VTe in #63, under biaxial strain of -1% in the (001) plane by PBEsol (remark: doubtful) → shortest distance from V to its first shell of neighbours 2.762 Å, longest distance from V to its first shell of neighbours 2.792 Å
RhVTi in #13 by r2SCAN → shortest distance from V to its first shell of neighbours 2.501 Å, longest distance from V to its first shell of neighbours 3.277 Å
V2LaO6 in #12 by PBEsol → shortest distance from V to its first shell of neighbours 1.643 Å, longest distance from V to its first shell of neighbours 1.960 Å
VBaAs2O8 in #12 by r2SCAN → shortest distance from V to its first shell of neighbours 1.866 Å, longest distance from V to its first shell of neighbours 1.949 Å
VWMo2Se5Te3 in #6 by r2SCAN+D3(BJ) → shortest distance from V to its first shell of neighbours 2.476 Å, longest distance from V to its first shell of neighbours 2.680 Å
VPrOSe2 in #12 by PBEsol → shortest distance from V to its first shell of neighbours 1.963 Å, longest distance from V to its first shell of neighbours 2.533 Å